## W3Cr5 (P4/mmm), on the lattice of V3Cr5
LAK results
density of electronic states g(E) within roughly 0.2 eV on either side of the Fermi level: 0.496 states/eV per atom

## PbAgRbF$_6$ (P312)
SevenNet-0 (machine-learned potential) results
remark: without LO-TO splitting
ω$_{max}$(Γ): 406 1/cm

## SnHgAu$_2$SeTe$_3$ (Cm)
GGA-PBEsol results
remark: without LO-TO splitting
ω$_{max}$(Γ): 188 1/cm

## TlGeGaF$_6$ (P3)
GGA-PBEsol results
conduction-band effective mass: 0.95 m_0